InY3N [Pm-3m], +1.5% (001) biaxial strain by PBEsol → phonon-limited resistivity at 300 K 24.4 μΩ cm
Al5PtTi [P4/mmm] by r2SCAN → phonon-limited resistivity at 300 K 24.7 μΩ cm
ordered ScTe0.5Se0.5 [P-6m2], under uniaxial strain of +4.5% in the [0001] direction by r2SCAN → phonon-limited resistivity at 300 K 56.0 μΩ cm
Al2TiSi [I-4m2], lattice parameters set to ZrAl2Si values by r2SCAN (remark: doubtful) → phonon-limited resistivity at 300 K 60.3 μΩ cm
Pd2CaSiAs [I4mm] by PBEsol → phonon-limited resistivity at 300 K 27.4 μΩ cm
Mo7Ti [Cmmm] by PBEsol → phonon-limited resistivity at 300 K 5.6 μΩ cm
Zr2CN [P4mm] by r2SCAN → phonon-limited resistivity at 300 K 18.2 μΩ cm
PtLaGe2Si [I4mm] by r2SCAN → phonon-limited resistivity at 300 K 20.0 μΩ cm
SnTiScN [P-6m2] by PBEsol → phonon-limited resistivity at 300 K 23.8 μΩ cm
PtAu [P4/nmm] by r2SCAN → phonon-limited resistivity at 300 K 10.1 μΩ cm; vs lab value: Au0.5Pt0.5 (alloy): resistivity 43.5 μΩ cm (quenched single-phase solid solution, approximate maximum near 50% Au)
Ta2HfGe2Si4 [C222] by r2SCAN → phonon-limited resistivity at 300 K 16.4 μΩ cm
VTa2CN2 [Cm], lattice parameters set to Ta2NbCN2 values by r2SCAN → phonon-limited resistivity at 300 K 53.0 μΩ cm
RhMo2Nb3 [P4/mmm] by PBEsol → phonon-limited resistivity at 300 K 23.4 μΩ cm
Mg2Pd [I4/mmm], on the lattice of Ti2Pd by PBEsol → phonon-limited resistivity at 300 K 4.2 μΩ cm
Mo3TaTi2 [P4mm] by PBEsol (remark: doubtful) → phonon-limited resistivity at 300 K 24.2 μΩ cm
GaNb2Ta [P4/mmm] by PBEsol → phonon-limited resistivity at 300 K 21.2 μΩ cm
AuTa4C2S [P-6m2] by r2SCAN → phonon-limited resistivity at 300 K 38.9 μΩ cm
Al2Ni3ZnTi2 [P-4m2] by r2SCAN → phonon-limited resistivity at 300 K 53.2 μΩ cm
VTaSi2As2 [P4mm] by r2SCAN (remark: doubtful) → phonon-limited resistivity at 300 K 49.4 μΩ cm
InIr2Mg [Fm-3m] by r2SCAN → phonon-limited resistivity at 300 K 3.2 μΩ cm
AlAuSr2 [R3m], lattice parameters set to Sr2PdAl values by PBEsol → phonon-limited resistivity at 300 K 51.6 μΩ cm
MoNbCSn [P-3m1] by r2SCAN → phonon-limited resistivity at 300 K 38.7 μΩ cm
GaPtMo6 [Pm-3] by PBEsol → phonon-limited resistivity at 300 K 45.9 μΩ cm
Pd3AuZn4 [P4/mmm] by r2SCAN → phonon-limited resistivity at 300 K 8.3 μΩ cm
AlCuNiZr [F-43m] by PBEsol → phonon-limited resistivity at 300 K 38.8 μΩ cm
AuPdCaP2 [I-4m2] by r2SCAN → phonon-limited resistivity at 300 K 54.3 μΩ cm
ordered Ta0.5Nb0.5W [Fm-3m] by PBEsol → phonon-limited resistivity at 300 K 4.6 μΩ cm
Sc2TiN3 [P-3m1], on the lattice of Sc2HfN3 by r2SCAN → phonon-limited resistivity at 300 K 45.5 μΩ cm
NiW3Ta2 [R-3m] by r2SCAN (remark: doubtful) → phonon-limited resistivity at 300 K 83.5 μΩ cm
ordered NiIn0.25Al0.75 [P4/mmm] by PBEsol → phonon-limited resistivity at 300 K 7.8 μΩ cm
PtSrP [P-6m2] by r2SCAN → phonon-limited resistivity at 300 K 28.1 μΩ cm
IrLaCa [I4mm] by PBEsol → phonon-limited resistivity at 300 K 34.5 μΩ cm